First-principles data

the study of doping limits (r2SCAN+rVV10, against HSE06's band edges) run on monoclinic InAsTe₃ in P2₁/m finished: depth of the n-type pinning level below the bottom of the conduction band = -0.57 eV, p-type pinning energy relative to the VBM = 0.21 eV, doping limit (lesser of n-type and p-type) = -0.57 eV
r2SCAN run on monoclinic TiK₃S₃ in C2/m finished: compression modulus = 24 GPa
optB86b-vdW run on InSiSe3 in P-31m finished: calculated smallest direct gap = 1.13 eV
r2SCAN run on tetragonal SnZrTe in P4/nmm finished: elongation of the Wulff shape = 1, ECS flatness = 1.964, area fraction of the dominant facet family in the Wulff shape = 44 %, Wulff-shape surface energy Σγ_hkl A_hkl/ΣA_hkl = 0.58 J m-2, formation energy at a particle size of 5 nm = -0.655 eV atom⁻¹, ECS sphericity = 0.84